{"compound": "NbPtS6Sn", "space_group": "P3m1, no. 156", "method": "r2SCAN+rVV10", "heat of formation [eV atom⁻¹]": -0.76}
{"compound": "Ti2Pt6B", "space_group": "Fm-3m", "method": "BEEF-vdW", "heat of formation [eV atom⁻¹]": -0.55}
{"compound": "diarsenic pentaselenide", "space_group": "C2/m, no. 12", "method": "BEEF-vdW", "remark": "doubtful: it includes the strain energy of another functional's geometry", "heat of formation [eV atom⁻¹]": -0.01}
{"compound": "Al3Co2Fe3", "space_group": "R3m, no. 160", "method": "BEEF-vdW", "remark": "doubtful: it includes the strain energy of another functional's geometry", "heat of formation [eV atom⁻¹]": -0.33}
{"compound": "AuNb", "space_group": "P4/mmm, no. 123", "method": "HSE06", "heat of formation [eV atom⁻¹]": -0.10}
{"compound": "Sr4AuCd3", "space_group": "Pmm2", "method": "HSE06", "heat of formation [eV atom⁻¹]": -0.39}
{"compound": "AsPt", "space_group": "P63/mmc, no. 194", "method": "r2SCAN", "heat of formation [eV atom⁻¹]": -0.27}
{"compound": "Ge2NbNi2", "space_group": "I4/mmm, no. 139", "method": "vdW-DF2", "heat of formation [eV atom⁻¹]": -0.02}